Calculated properties

Task: estimate the ωB97M-V//r²SCAN+rVV10 result for Mo(NtBu)2(NMe2)2 adsorbed on α-cristobalite SiO2(101) with 4.9 single silanols per nm² (adsorbed without dissociation, 0.61/nm²) (remark: the same calculation in r2SCAN+rVV10 missed its lab check).
Answer: E$_{ads}$ (negative for stable adsorption) -1.17 eV

Task: estimate the optB88-vdW//rev-vdW-DF2 result for Mo(N(CH3)2)4 adsorbed on Mo(110) precovered with 9.1 C per nm² (1.75 nm² of surface per periodic cell) (remark: the same calculation in rev-vdW-DF2 missed its lab check on clean surfaces; the surface itself rearranges; the layer rearranges into a lower form than its reference; it may split as it lands; the layer has a lower arrangement that the search missed; may include a further rebuilding of the surface).
Answer: adsorption energy (negative values indicate binding) -4.68 eV